DFT results

Formula, Symmetry, Method, Remark, Result
rhombohedral TlBiTe2(10-11) on top of monoclinic ZnAs2(010), -, r2SCAN+rVV10 with HSE06 band edges, -, valence-band offset (film minus the substrate) -0.0894 eV; conduction-band offset (film minus the substrate) -0.773 eV
Fm-3m Na2O(111) on P4mm BaTiO3(100), -, r2SCAN+rVV10 with HSE06 band edges, -, valence-band offset (film minus the substrate) -0.217 eV; conduction-band offset (film minus the substrate) 0.0904 eV
"I4/m Ga2Te5(121) on Fd-3m Si(111), fit 3", -, r2SCAN+rVV10, -, shortest interfacial contact distance 2.43 angstrom
single-layer ZrS3/Ag(111), -, r2SCAN+rVV10, -, unrelaxed W_sep 0.681 J m-2; interlayer distance 2.72 angstrom; work function Φ of the contact 4.40 eV; change in E_vac after adding the 2D layer 0.304 eV
hexagonal SrAg5(0001) deposited on monoclinic AlGa3N4(010) [wurtzite (11-20)], -, r2SCAN+rVV10, -, shortest interfacial contact distance 2.25 angstrom; interface dipole potential step ΔV -0.561 eV
cubic NbC(100) deposited on cubic RbGeI3(100), -, r2SCAN+rVV10, this method failed a lab check: work of separation, work of separation 0.481 J m-2
triclinic Te3SeO8(001) on top of cubic GaAs(110), -, r2SCAN+rVV10 with HSE06 band edges, -, valence-band offset (film minus the substrate) -2.54 eV; conduction-band offset (film minus the substrate) 0.0716 eV
BaZrO3/BaSnO3 heterojunction (substrate: BaSnO3(001)), -, a dielectric-dependent hybrid with spin–orbit coupling, this method failed a lab check: barrier for electrons, conduction-band offset (second layer minus the first layer) -2.34 eV
InAs/In0.8125Al0.1875As0.375P0.625 heterojunction (substrate: In0.75Al0.25As(001)), -, HSE06 with spin–orbit coupling, -, conduction-band offset (second layer minus the first layer) 0.536 eV; valence-band offset (first layer minus the second layer) 0.345 eV; calculated energy gap of the first layer 0.316 eV; calculated energy gap of the second layer 1.20 eV
CaFI on phosphorene, -, HSE06 with r2SCAN's spin-orbit shift, -, calculated energy gap of the bottom layer 1.55 eV; calculated energy gap of the top layer 5.25 eV
La3ThAs4, Cmmm, r2SCAN, -, average volume per atom 29.0 Å^3/atom
tetragonal K2PtCl4(111) deposited on tetragonal K2PdCl4(111), -, r2SCAN+rVV10, -, work of separation 0.458 J m-2; shortest interfacial contact distance 3.18 angstrom; interface dipole potential step ΔV -0.142 eV